Formula, System, Theory, Result
Ge(001)-(2×1)-Cl surface, "reaction H2(g) + Cl* → H* + HCl(g) (exchange with a surface group; the two bonds swap partners) at a surface Ge atom, slab model with a 2.56 nm² lateral cell", r2SCAN+rVV10, d(H–Ge) at the TS (bond formed) 1.85 angstrom; d(H–Cl) at the TS (bond formed) 1.88 angstrom; TS bond length of the H–H bond that is cleaved 0.85 angstrom; TS bond length of the Ge–Cl bond that is cleaved 2.82 angstrom; lower-bound estimate of the transition structure's imaginary frequency 587 cm-1
"Ge monolayer on Si(001)-(2×1), bare except at the reaction site", "reaction C(CH3)3* → H* + CH2C(CH3)2(g) (β-hydride elimination; the group's β H atom goes to a surface Ge atom that is two bonds from its site) at the two atoms of one dimer (Ge-C(CH3)3 and Ge-H), slab model with a 2.36 nm² lateral cell", r2SCAN+rVV10, d(H–Ge) at the TS (bond formed) 1.62 angstrom; TS bond length of the C–H bond that is cleaved 1.88 angstrom; TS bond length of the shorter of the two Ge–C bonds that are cleaved 2.34 angstrom; TS bond length of the longer of the two Ge–C bonds that are cleaved 3.06 angstrom; lower-bound estimate of the transition structure's imaginary frequency 579 cm-1